Calculated properties

We ran r2SCAN+rVV10 and r2SCAN on ordered CdGeAs1.5P0.5 (space group C2, no. 5) (remark: signs depend on the cell's orientation) and found that its piezoelectric strain coefficient (d34) is -0.2 pC/N and its piezoelectric strain coefficient (d36) is -2.3 pC/N. We ran r2SCAN and HSE06 on strontium copper borate (space group I-42m, no. 121) (remark: signs depend on the cell's orientation) and found that its piezoelectric strain coefficient (d14) is -2.7 pC/N and its piezoelectric strain coefficient (d36) is -0.4 pC/N. When ordered Mg0.5Cd0.5S (space group P-4m2, no. 115) is calculated with DFT (r2SCAN) (remark: signs depend on the cell's orientation), the piezoelectric strain coefficient (d15) is -10.4 pC/N and the piezoelectric strain coefficient (d31) is -5.6 pC/N. When CuGaSeS (space group I212121) is calculated with DFT (r2SCAN) (remark: signs depend on the cell's orientation), the piezoelectric strain coefficient (d14) is 0.6 pC/N, the piezoelectric strain coefficient (d25) is 0.0 pC/N and the piezoelectric strain coefficient (d36) is 0.5 pC/N. We ran DFT (r2SCAN) on Sr2Cu2SeSF2 (space group P4mm, no. 99) (remark: signs depend on the cell's orientation) and found that its piezoelectric strain coefficient (d15) is 3.5 pC/N, its piezoelectric strain coefficient (d31) is 0.7 pC/N and its piezoelectric strain coefficient (d33) is 0.1 pC/N. When alpha-quartz SiO2 (space group P3221) is calculated with DFT (r2SCAN) (remark: signs depend on the cell's orientation), the piezoelectric strain coefficient (d11) is 2.4 pC/N and the piezoelectric strain coefficient (d14) is -0.7 pC/N. Experimentally, it has a piezoelectric coefficient d14 of 0.73 pC/N (quartz, single crystal, magnitude; sign printed as ±). We ran DFT (r2SCAN) on BaSi4O9 (space group P-6c2) (remark: signs depend on the cell's orientation) and found that its piezoelectric strain coefficient (d22) is 0.0 pC/N. When wurtzite beryllium telluride is calculated with DFT (r2SCAN) (remark: signs depend on the cell's orientation), the piezoelectric strain coefficient (d15) is 2.8 pC/N, the piezoelectric strain coefficient (d31) is 1.3 pC/N and the piezoelectric strain coefficient (d33) is -3.0 pC/N. We ran DFT (r2SCAN) on Sr4LaO(BO3)3 (space group Cm, no. 8) (remark: signs depend on the cell's orientation) and found that its piezoelectric strain coefficient (d31) is 1.6 pC/N, its piezoelectric strain coefficient (d32) is 3.7 pC/N, its piezoelectric strain coefficient (d33) is -3.4 pC/N and its piezoelectric strain coefficient (d35) is -3.5 pC/N. We ran DFT (r2SCAN) on langasite-type barium tantalum gallium silicate (remark: signs depend on the cell's orientation) and found that its piezoelectric strain coefficient (d11) is -5.4 pC/N and its piezoelectric strain coefficient (d14) is -1.1 pC/N. We ran r2SCAN and HSE06 on the bismuth oxide Bi13O20 (space group I23, no. 197) (remark: signs depend on the cell's orientation) and found that its piezoelectric strain coefficient (d14) is -32.1 pC/N. We ran r2SCAN+rVV10 and r2SCAN on the mercury zinc selenide HgZn2Se3 (space group Cc, no. 9) (remark: signs depend on the cell's orientation) and found that its piezoelectric strain coefficient (d11) is -2.6 pC/N, its piezoelectric strain coefficient (d12) is 2.6 pC/N, its piezoelectric strain coefficient (d13) is -0.2 pC/N, its piezoelectric strain coefficient (d15) is -3.8 pC/N, its piezoelectric strain coefficient (d24) is -4.8 pC/N and its piezoelectric strain coefficient (d26) is 4.8 pC/N.